DFT results

* Cl at the Σ5 (310)[001] symmetric tilt grain boundary in bcc Mo, most stable interstitial site, one solute atom per 0.78 nm²: r2SCAN (remark: this method missed its lab check) energy of the segregated solute minus that of the solute on a substitutional site in bulk Mo -1.64 eV